## orthorhombic FeGe [Cmcm]
r2SCAN meta-GGA results
maximum local moment m_max: 2.51 μB
Js: 0.00 T
abs(P(EF)): 0.00 %
ferromagnetic stabilization energy relative to the lowest competing magnetic order: -60 meV per magnetic atom
experiment: FeGe (B20, P213): saturation moment per atom = 0.5 μB (bulk, field-saturated helimagnet); FeGe (hexagonal, P6/mmm): ordered moment = 1.7 μB (for Fe, neutron diffraction)

## rhombohedral La16Ti11ReO48 [R-3]
r²SCAN+U results
formation energy per atom: -3.61 eV/atom

## trigonal BiCoGaO6 [P321]
r²SCAN+U+rVV10 results
total magnetic moment per atom: 0.00 μ_B/atom

## Al3Si [P21/m], no spin
r2SCAN meta-GGA results
volume: 17.9 Å^3/atom

## Mn2FeB6 [P63/mmc]
r2SCAN meta-GGA results
bulk modulus B0: 274 GPa

## Mn2Ni2GaAs [P21/m]
r2SCAN meta-GGA results
calculated VBM–CBM gap: 0.00 eV

## orthorhombic CdBiAs [I212121]
r²SCAN+rVV10 results
density: 7.71 g/cm3
formation energy with respect to competing phases: 67 meV atom⁻¹
cohesive energy: 2.34 eV/atom
N(EF): 0.02 per eV per atom

## orthorhombic BeMnO2 [Pna21], transition: Néel
r²SCAN+U fit to orders results
Néel temperature in the mean-field approximation from a fit to the energies of magnetic configurations: 579 K
θCW (fit to energies of magnetic configurations): -658 K
magnon bandwidth from energy mapping: 61 meV
magnon velocity from energy mapping: 18.9 km/s